crystal  case  method  remark  result
the reaction MoCl2* → MoCl* + Cl* on Mo(110) precovered with 7.1 N per nm²  1.12 nm² cell  optB88-vdW//rev-vdW-DF2  the same calculation in rev-vdW-DF2 missed its lab check on clean surfaces' barriers; the layer rearranges into a higher form than its reference, and a lower one may exist; the saddle has no imaginary mode on a rigid slab  activation barrier from the adsorbed reactant 0.01 eV; reverse activation barrier from the separately adsorbed products 0.25 eV
Rh–ligand bond breaking in Rh(CH3CH(CH2)CH3)(PF3)2* to produce Rh(PF3)2* + CH3CH(CH2)CH3* on the Al/Rh-terminated RhAl(110) slab  -  rev-vdW-DF2  this method missed its lab check  activation barrier from the adsorbed reactant 0.50 eV